Calculated properties

We ran r2SCAN on Ti3AlC2 MAX phase and found that its absorption of a small sphere in water (400 to 700 nm) is 12 μm²/μm³ and its absorption of a small sphere in water (700 to 1350 nm) is 6.1 μm²/μm³.
When C14H20O2 (P21/c) is calculated with r2SCAN+rVV10, the distance to the next valence band is 0.00 eV.